Simulation summary

Task: estimate the harmonic transition-state theory on r2SCAN+rVV10//rev-vdW-DF2 result for the reaction Ti(cyclo[CCHCHCHCHCH])* → Ti* + cyclo[CCHCHCHCHCH]* on Si-terminated C54-TiSi2(111) (remark: the same calculation in rev-vdW-DF2 missed its lab check on barriers; only an estimate, as no saddle converged).
Answer: base-10 logarithm of the forward reaction rate constant in s⁻¹ at 200 °C 2.5, base-10 logarithm of the forward reaction rate constant in s⁻¹ at 300 °C 4.5, base-10 logarithm of the forward reaction rate constant in s⁻¹ at 400 °C 5.8 and lg(k_rev/s⁻¹) at 300 °C, site-normalised, unit coverages 11.5

Q: What does rev-vdW-DF2 on r2SCAN+rVV10 geometries give for the reaction Zn-O + H2O → Zn-OH + H-O of one molecule with one Zn-O bond in amorphous-phase InGaZnO4 (at one 1.99 Å bond picked for a low product, with the attacked Zn bonded to 4 O, and the leaving O to 1 Ga, 1 Zn and 1 In at angles of 100° and 116° to the bond) (remark: the same calculation in r2SCAN+rVV10 missed its lab check on reaction energies; a learned potential made the glass; other bonds change too; the search is unsure in glasses with a metal; the molecule falls apart with no barrier; includes a lasting rearrangement of the glass)?
A: The energy of reaction from the separated gas molecule and glass, negative when energetically favored is -0.32 eV.

Task: estimate the PBE0-D3(BJ)//ωB97X-D3(BJ) result for the gas-phase ion-pair formation e⁻ + C2F6 → CF3⁺ + CF3⁻ + e⁻ (parent molecule: hexafluoroethane) (remark: not checked against measurements).
Answer: thermochemical threshold Eth(0 K) 11.49 eV

Q: What does rev-vdW-DF2 give for MoOI* → MoI* + O* on the Si-terminated (10-11) surface of hexagonal MoSi2?
A: The stretched Mo-O bond length in the TS geometry (bond breaking) is 2.74 Å, the imaginary frequency of the transition state (magnitude, rigid slab) is 134 cm⁻¹, the net atomic Bader charges summed over the adsorbate in the transition state is -1.46 e and the ZPVE correction to the forward barrier height is -0.02 eV.

Task: estimate the r2SCAN+rVV10 result for In/Ta co-doped tetragonal ZrO2 (P42/nmc) with 3.12% In and 3.12% Ta on the cation sites (relaxed lattice parameters and positions (zero stress), one Zr30InTaO64 SQS, no configurational averaging).
Answer: average dynamical charge of In, Born (transverse) 3.65 e, average dynamical charge of Zr, Born (transverse) 5.45 e, average dynamical charge of Ta, Born (transverse) 6.22 e and average dynamical charge of O, Born (transverse) -2.71 e

Q: What does harmonic transition-state theory on optB88-vdW//rev-vdW-DF2 give for the reaction SiI3OC(CH3)(CHC(CH3)(O))* → acac* + SiI3* on Si-terminated PtSi(011) (axes b < a < c) (acac: acetylacetonate) (remark: the same calculation in rev-vdW-DF2 missed its lab check on barriers; only an estimate, as no saddle converged)?
A: The reactive sticking coefficient at 300 °C (log10) is 0.0.

In experiments on Sc5Ge3 (P63/mcm), a = 7.94, c = 5.88 Å (hexagonal).
Q: What does DFT (r2SCAN) give for Sc5Ge3 (P63/mcm)?
A: The a is 7.936 Å and the c-axis lattice parameter is 5.903 Å.

Q: What does RPBE//rev-vdW-DF2 give for OH adlayer on the Ni-terminated δ-Ni2Si(100) surface (lattice parameters b < a < c) (periodic surface cell of 1.05 square nanometres) (remark: not checked against measurements; the surface itself rearranges)?
A: The integral formation energy per adsorbate at 7.6 nm⁻², H2O(g)/H2(g) references is -0.11 eV, the integral formation energy per adsorbate at 9.6 nm⁻², H2O(g)/H2(g) references is -0.03 eV, the integral formation energy per adsorbate at 11.5 nm⁻², H2O(g)/H2(g) references is 0.05 eV and the integral formation energy per adsorbate at 13.4 nm⁻², H2O(g)/H2(g) references is 0.28 eV.

Task: estimate the ωB97M-V/SMD//B3LYP-D4 result for the oxidation of the Ge–Sn bond in the GeSn cluster model GeH3-SnH3 by HO2⁻ in water (oxidation by a one-step mechanism, 1 mol dm⁻³ etchant, 3 explicit water molecules added) (remark: this method missed its lab check).
Answer: gas-phase electronic component of the free-energy barrier at 25 °C -8.5 kJ mol⁻¹, contribution of implicit solvation to the free energy of activation at 25 °C 64.2 kJ mol⁻¹, ΔZPE term of the free-energy barrier ΔG‡ at 25 °C 3.2 kJ mol⁻¹, thermal enthalpy term in the activation free energy at 25 °C 1.2 kJ mol⁻¹ and entropy correction (-TΔS) to the Gibbs activation energy at 25 °C 47.5 kJ mol⁻¹

Task: estimate the scalar-relativistic LDA result for an isolated pair of neutral Kr and Cs atoms (lowest electronic state found, relative to the separate atoms) (remark: not checked against measurements).
Answer: interaction potential at an internuclear distance of 0.3 Å 11401.9 eV, interaction potential at an internuclear distance of 0.35 Å 7779.7 eV, interaction potential at an internuclear distance of 0.4 Å 5344.9 eV, interaction potential at an internuclear distance of 0.45 Å 3795.4 eV, interaction potential at an internuclear distance of 0.5 Å 2798.1 eV and interaction potential at an internuclear distance of 0.6 Å 1631.9 eV

Task: estimate the DFT (r2SCAN) result for a Ga atom (bonded to 4 O; 3.74 Å from the defect) at interstitial H (charge -1; as H on metal; nearest metals Zn at 1.6 Å, Ga at 2.4 Å, Zn at 2.8 Å, Zn at 2.9 Å and Zn at 3.0 Å) in amorphous InGaZnO_x (In/Ga/Zn molar ratio 1/3/6) (remark: such values missed their lab check; a learned potential made the glass; usually not the lowest form at this charge).
Answer: ⁷¹Ga QCC (C_Q) -20.7 MHz and electric field gradient asymmetry parameter 0.78

Task: estimate the HSE06 on r2SCAN+rVV10 geometries result for sphalerite-type Al0.75Sc0.25N with Gd occupying 12.5% of the cation sublattice (relaxed lattice parameters and positions (zero stress), one Al30Sc12Gd6N48 SQS, no configurational averaging) (remark: this method missed its lab check; 4f levels left out).
Answer: calculated bandgap energy (counting any defect levels) 3.66 eV